Simulation summary

* monoclinic IrSbP in #14, +3% equibiaxial strain in (001): GGA-PBEsol (remark: doubtful) ⟨ε∞⟩ 21.51, zero-frequency electronic refractive index (directional average) 4.638
* hexagonal YFI₂ in #194: rVV10 lowest Γ-point phonon frequency excluding acoustic modes (imaginary reported as negative) 17.37 cm⁻¹
* trigonal LaPbSbO₆ in #149, at p = 5 GPa: r²SCAN (remark: without LO-TO splitting) highest Γ-point phonon frequency 683 cm⁻¹
* orthorhombic ScCoPtAg in #47: r²SCAN+rVV10 magnetic moment per atom 0.27 μB per atom
* tetragonal Cs₂AlCl₅ in #123: PBEsol+D3(BJ) lowest Γ-point phonon frequency excluding acoustic modes (imaginary reported as negative) 55.95 cm⁻¹
* monoclinic ordered Zn₀.₅Hg₀.₅Se in #8, uniaxially strained by +2% along [001]: MACE-MPA-0 (machine-learned potential) V/N 27.3 Å³/atom
* SiTe2 in I-42d, +1.6% uniaxial strain along [001], other dimensions held: r²SCANh calculated Eg^dir 2.279 eV
* Nb5Fe in Cmmm: GGA-PBEsol (remark: without LO-TO splitting) highest Γ-point phonon frequency 241 cm⁻¹